First-principles data

[r2SCAN meta-GGA] Ni4In [P-6m2], in the Cu4In lattice: magnetic moment = 0.50 Bohr magnetons per atom
[r2SCAN+D3(BJ)] Te5Se7 [P1], -2% (001) biaxial strain (remark: doubtful: it relaxed to a cell whose proportions differ from the given one's by over 8%): strain energy = 2.978 meV/atom, ⟨σ∥⟩ (tension positive) = -0.752 GPa
[r2SCAN meta-GGA] copper scandium oxide (CuScO2) [P4/mmm]: electronic density of states near the Fermi level (within about 0.2 eV) = 0.299 states/eV per atom, mean magnitude of the group velocity on the Fermi surface = 5.225 10⁵ m/s
[optB88-vdW] copper(II) sulfide (CuS) [P42/mmc], uniaxial strain ε = -0.8% along [100]: electronic density of states near the Fermi level (within about 0.2 eV) = 0.405 states/eV per atom, mean magnitude of the group velocity on the Fermi surface = 5.959 10⁵ m/s, strain energy = 0.336 meV/atom, uniaxial stress (tension positive) = -0.698 GPa
[DFT-LDA] LiGaF4 [R-3m]: theoretical band gap = 4.12 eV
[PBEsol+D3(BJ)] cerium hexaboride (CeB6) [Pm-3m], +1% axial strain along [111] at fixed cross-section (remark: doubtful): electronic density of states near the Fermi level (within about 0.2 eV) = 0.701 states/eV per atom, spin polarization ratio near the Fermi energy = 60.45 %
[DFT (PBEsol)] cobalt(II) bromide (CoBr2), freestanding sheet: work function = 5.69 eV
[AM05] NbRh [P4/mmm]: basal-plane ρλ = 5.685 10⁻¹⁶ Ω m², ρλ along the c-axis = 5.506 10⁻¹⁶ Ω m²
[r2SCAN meta-GGA] In6PAs3Sb2 [P3m1], -2.4% biaxial strain in the (0001) plane: theoretical band gap = 0.00 eV
[PW91] Sr2RuNbO6 [P4/mmm]: magnetic moment = 0.12 Bohr magnetons per atom
[AM05] 2H-silicon carbide [P63mc]: effective mass of electrons = 0.36 m_e; vs measured: SiC (α, wurtzite, P63mc): electron mass 0.6 m_e
[DFT (PBEsol)] Ga3PAsSb [Imm2], in the In3PAsSb lattice: mean nearest-neighbor separation = 2.642 Å, average distance from the Ga site to its 4 nearest neighbors = 2.671 Å
[DFT-LDA] WSSe [P-6m2]: hole eff. mass (directional harmonic avg.) = 0.729 m_e
[PET-OMat-S (machine-learned potential)] FeNiSbI [P3m1] (remark: doubtful: it relaxed to a cell whose proportions differ from the given one's by over 8%; without LO-TO splitting): highest-frequency Γ mode without LO–TO splitting = 183 1/cm
[LAK] germanium monosulfide (GeS), freestanding sheet: theoretical minimum direct band gap = 0.950 eV
[DFT-LDA] B2 HfCo (remark: not the ground state): elastic stiffness coefficient c44 = 53.46 GPa, Voigt-Reuss-Hill Poisson ratio ν_VRH = 0.380, longitudinal acoustic velocity (polycrystalline average) = 4.408 km/s, transverse sound velocity vt of the polycrystalline aggregate = 1.941 km/s, Debye temperature (elastic) = 266.9 K
[r2SCAN+rVV10] Pb2SnTiO6 [P4mm]: average volume per atom = 13.1 Å3/atom
[MS2] AgSb2Au [Cmmm] (remark: doubtful: it includes the strain energy of another functional's geometry): ΔEf = 0.19 eV/atom
[PET-OMat-S (machine-learned potential)] ordered Ga0.2Al0.8As [R3m], -1% (11-20) biaxial strain: average volume per atom = 23.3 Å3/atom
[SevenNet-l3i5 (machine-learned potential)] ScGa2AlO6 [R3]: B0 = 192 GPa
[PBE+D2] Al2ScInN4 [I-4m2]: ΔEf = -0.97 eV/atom
[SevenNet-0 (machine-learned potential)] KYHf2O6 [P4/mmm]: VRH shear modulus G = 82.30 GPa, Young's modulus E in the Hill approximation = 212.7 GPa, elastic stiffness coefficient c11 = 306.0 GPa, elastic stiffness coefficient c12 = 79.58 GPa, elastic stiffness coefficient c13 = 102.3 GPa, elastic stiffness coefficient c33 = 362.2 GPa
[r2SCAN meta-GGA] NaCr6Ag2O12 [P-3]: magnetic moment = 0.71 Bohr magnetons per atom
[r2SCAN meta-GGA] In3GaSe4 [I-42m], +0.75% uniaxial strain along [001]: strain energy = 0.301 meV/atom, uniaxial stress (tension positive) = 0.508 GPa
[TPSS] Sn2AsI [R-3m]: theoretical band gap = 0.00 eV
[r2SCAN meta-GGA] BiCrO2F2 [C2/c]: theoretical k-mesh bandgap (can be wider than the actual bandgap, values under 0.1 eV given as 0) = 1.63 eV
[LAK] tetragonal zirconia, (001) plane strained biaxially by -2.4%, remaining dimensions unchanged: strain energy = 26.75 meV/atom, ⟨σ∥⟩ (tension positive) = -15.46 GPa
[DFT (PBEsol)] InGa2As3 [Imm2], pressurized to 1.5 GPa: cell parameter a = 4.066 Å, lattice parameter b = 12.20 Å, c-axis lattice parameter = 5.764 Å, mass density = 5.562 g/cm³, mean nearest-neighbor separation = 2.458 Å, shortest Ga–X distance (X in the first shell) = 2.431 Å
[rigid-ion Morse (force field)] titanium orthosilicate (TiSiO4) [Cmmm]: VRH shear modulus G = 128.7 GPa, Young's modulus E in the Hill approximation = 332.8 GPa, Voigt-Reuss-Hill Poisson ratio ν_VRH = 0.293, longitudinal acoustic velocity (polycrystalline average) = 10.31 km/s, transverse sound velocity vt of the polycrystalline aggregate = 5.580 km/s, Debye temperature (elastic) = 879.4 K
[CHGNet 0.3.0 (machine-learned potential)] Ge5Si [I-4m2]: average volume per atom = 23.3 Å3/atom
[PBE+U] Sr8VPt3O16 [I-4]: ΔEf = -2.48 eV/atom
[SCAN] RhHgPb4 [I422], uniaxial strain ε = -0.75% along [100]: electronic density of states near the Fermi level (within about 0.2 eV) = 0.553 states/eV per atom